We ran LDA on r2SCAN geometries on the γ-line for a rigid shift of 1/2[110] on the (001) plane of BeSe (F-43m, No. 216) (slip between atomic layers separated by 1.29 Å) (remark: not checked against measurements) and found that its unstable stacking fault energy (relaxed only along the normal) is 2735 mJ/m².
When the γ-line for a rigid shift of 1/2[1-11] on the (110) plane of RuAl (Pm-3m, No. 221) is calculated with RPBE on r2SCAN geometries (remark: not checked against measurements), the unstable stacking fault energy (also relaxed sideways) is 894 mJ/m².
We ran r2SCAN on slip by 1/2[1-10] on (111) in ZnS (F-43m) (in the shuffle set, under 2% compressive biaxial strain in the plane) (remark: not checked against measurements) and found that its unstable stacking fault energy (also relaxed sideways) is 818 mJ/m² and its fraction of the slip at the energy's maximum (also relaxed sideways) is 0.5.
We ran PBEsol on r2SCAN geometries on slip by 1/3[2-1-10] on (0001) in Zn (P63/mmc) (remark: not checked against measurements) and found that its unstable stacking fault energy (also relaxed sideways) is 151 mJ/m².
We ran r2SCAN on the γ-line for a rigid shift of 1/3[11-20] on the (0001) plane of Ga2O3 (R-3c, No. 167) (slip between atomic layers separated by 0.59 Å) (remark: not checked against measurements) and found that its unstable stacking fault energy (relaxed only along the normal) is 2627 mJ/m², its fraction of the slip at the energy's maximum (relaxed only along the normal) is 0.56 and its greatest restoring stress (relaxed only along the normal) is 27.71 GPa.
We ran PBEsol on r2SCAN geometries on the γ-line for a rigid shift of 1/2[1-10] on the (110) plane of PtAl2 (Fm-3m, No. 225) (slip between atomic layers separated by 2.09 Å) (remark: not checked against measurements) and found that its unstable stacking fault energy (also relaxed sideways) is 834 mJ/m².
When the γ-line for a rigid shift of 1/2[1-11] on the (110) plane of CoAl (Pm-3m, No. 221) is calculated with LDA on r2SCAN geometries (remark: not checked against measurements), the unstable stacking fault energy (relaxed only along the normal) is 1486 mJ/m² and the fault energy after the whole slip (relaxed only along the normal) is 1417 mJ/m².
When the γ-line for a rigid shift of 1/2[1-10] on the (111) plane of Si (Fd-3m, No. 227) (shuffle set, 2% biaxial compressive strain in the slip plane) is calculated with HSE06 on r2SCAN geometries (remark: not checked against measurements), the unstable stacking fault energy (also relaxed sideways) is 1754 mJ/m².
When glide by [001] on the (100) slip plane of RuGa (Pm-3m, No. 221) is calculated with r2SCAN (remark: not checked against measurements; this method probably overstates the magnetism), the unstable stacking fault energy (relaxed only along the normal) is 1225 mJ/m², the fraction of the slip at the energy's maximum (relaxed only along the normal) is 0.5 and the greatest restoring stress (relaxed only along the normal) is 14.29 GPa.
We ran LDA on r2SCAN geometries on the γ-line for a rigid shift of 1/3[-12-10] on the (10-10) plane of Ru (P63/mmc, No. 194) (remark: not checked against measurements) and found that its unstable stacking fault energy (relaxed only along the normal) is 1304 mJ/m².
When the γ-line for a rigid shift of 1/2[1-10] on the (111) plane of Ag (Fm-3m, No. 225) is calculated with PBEsol on r2SCAN geometries (remark: not checked against measurements), the unstable stacking fault energy (relaxed only along the normal) is 367 mJ/m².
We ran PBEsol on r2SCAN geometries on slip by 1/3[-12-10] on (10-10) in InP (P63mc) (between atomic planes 2.41 Å apart) (remark: not checked against measurements) and found that its unstable stacking fault energy (also relaxed sideways) is 882 mJ/m².
When the γ-line for a rigid shift of 1/2[1-10] on the (111) plane of Ge (Fd-3m, No. 227) (shuffle-set slip) is calculated with PBEsol on r2SCAN geometries (remark: not checked against measurements), the unstable stacking fault energy (also relaxed sideways) is 1122 mJ/m².
When slip by 1/2[1-11] on (110) in NiAl (Pm-3m) (under 3% compressive strain along the plane's normal, counting the work against that constant stress) is calculated with PBEsol on r2SCAN geometries (remark: not checked against measurements), the unstable stacking fault energy (relaxed only along the normal) is 1065 mJ/m² and the fault energy after the whole slip (relaxed only along the normal) is 917 mJ/m².
We ran LDA on r2SCAN geometries on the γ-line for a rigid shift of 1/2[1-10] on the (110) plane of TiC (Fm-3m, No. 225) (remark: not checked against measurements) and found that its unstable stacking fault energy (relaxed only along the normal) is 2760 mJ/m².
We ran r2SCAN on slip by 1/2[1-10] on (110) in GaSb (F-43m) (remark: not checked against measurements) and found that its unstable stacking fault energy (also relaxed sideways) is 1173 mJ/m² and its fraction of the slip at the energy's maximum (also relaxed sideways) is 0.5.
We ran HSE06 on r2SCAN geometries on the γ-line for a rigid shift of 1/3[1-100] on the (0001) plane of InN (P63mc, No. 186) (glide set, 3% normal extension of the slip plane, enthalpy-type fault energy at the fixed normal stress this strain produces) (remark: not checked against measurements; the cell has little or no gap) and found that its unstable stacking fault energy (relaxed only along the normal) is 1297 mJ/m² and its fault energy after the whole slip (relaxed only along the normal) is 76.8 mJ/m².
When the γ-line for a rigid shift of 1/3[11-20] on the (0001) plane of V2AlC (P63/mmc, No. 194) (slip between atomic layers separated by 2.16 Å) is calculated with LDA on r2SCAN geometries (remark: not checked against measurements), the unstable stacking fault energy (relaxed only along the normal) is 1813 mJ/m².
When the γ-line for a rigid shift of 1/6[11-2] on the (111) plane of BN (F-43m, No. 216) (glide set, free-hole concentration of 2×10²⁰ cm⁻³) is calculated with HSE06 on r2SCAN geometries (remark: not checked against measurements), the unstable stacking fault energy (relaxed only along the normal) is 3554 mJ/m² and the fault energy after the whole slip (relaxed only along the normal) is 207 mJ/m².
We ran PBEsol on r2SCAN geometries on the γ-line for a rigid shift of 1/3[1-100] on the (0001) plane of AlN (P63mc, No. 186) (glide set, 3% normal extension of the slip plane, enthalpy-type fault energy at the fixed normal stress this strain produces) (remark: not checked against measurements) and found that its unstable stacking fault energy (relaxed only along the normal) is 2116 mJ/m² and its fault energy after the whole slip (relaxed only along the normal) is 128 mJ/m².
We ran r2SCAN on the γ-line for a rigid shift of 1/2[1-10] on the (111) plane of InAs (F-43m, No. 216) (shuffle plane, 3% tension along the slip-plane normal, work done against that constant stress included) (remark: not checked against measurements) and found that its unstable stacking fault energy (also relaxed sideways) is 813 mJ/m² and its fraction of the slip at the energy's maximum (also relaxed sideways) is 0.5.
When the γ-line for a rigid shift of 1/2[1-11] on the (110) plane of IrAl (Pm-3m, No. 221) (εxx = εyy = +2%, with x and y in the plane) is calculated with RPBE on r2SCAN geometries (remark: not checked against measurements; the energy rises all the way to the end), the unstable stacking fault energy (relaxed only along the normal) is 1401 mJ/m².
When glide by [100] on the (010) slip plane of Ag3Sn (Pmmn, No. 59) (slip between neighbouring atomic layers 2.40 Å apart, cell setting with b < c < a) is calculated with LDA on r2SCAN geometries (remark: not checked against measurements), the unstable stacking fault energy (also relaxed sideways) is 290 mJ/m².
We ran RPBE on r2SCAN geometries on slip by 1/2[1-10] on (111) in Ir (Fm-3m) (remark: not checked against measurements) and found that its unstable stacking fault energy (relaxed only along the normal) is 1149 mJ/m².